Calculated properties

According to r2SCAN+rVV10, Cmcm ZrSi2(021) on P4/mbm V3B2(201) has an interfacial work of separation of 3.59 J m⁻², a minimum interfacial distance of 2.00 Å and a work function difference (ZrSi2 minus V3B2) of 0.32 eV.
According to r2SCAN+rVV10, PdCu3(100) [Pm-3m] on FeP2(101) [Pnnm] (remark: this method failed a lab check: work of separation) has an interfacial work of separation of 3.17 J m⁻².
According to r2SCAN+rVV10, AlSb(110) [F-43m] on CdZnTe2(112) [P-4m2] [zincblende (110)] has an interfacial work of separation of 1.13 J m⁻², a minimum distance across the interface of 2.62 Å and an interfacial dipole of 0.10 eV.
At the r2SCAN+rVV10 level, InGaAs2(100) [P-4m2] [zincblende (110)] on SrP(10-10) [P-62m] shows an interfacial work of separation of 1.03 J m⁻², a minimum interfacial distance of 2.42 Å and an interfacial dipole of 1.81 eV.
At the r2SCAN+rVV10 level, Li2S(110) [Fm-3m] on MnSe(100) [Fm-3m] shows an interfacial work of separation of 0.85 J m⁻², a minimum interfacial distance of 2.55 Å and an interfacial dipole of -0.61 eV.
At the r2SCAN+rVV10 level, Pm-3m TiRe(110) on Fm-3m Co2MnSi(110) shows an interfacial work of separation of 5.11 J m⁻², a minimum interfacial distance of 2.40 Å and a work function difference (TiRe minus Co2MnSi) of 0.00 eV.
At the r2SCAN+rVV10 level, BaO2(001) [I4/mmm] on ZrSe2(0001) [P-3m1] shows an interfacial work of separation of 0.37 J m⁻², a minimum interfacial distance of 2.92 Å and an interfacial dipole of -0.82 eV.
At the r2SCAN+rVV10 level, V3B4(001) [Immm] on HoTl(110) [Pm-3m] shows an interfacial work of separation of 3.30 J m⁻², a minimum interfacial distance of 2.76 Å and a work function difference (V3B4 minus HoTl) of 0.32 eV.